According to DFT (PBE), RuCoSi4 in R-3m (at 3 GPa) has an average volume per atom of 13.7 Å³ per atom.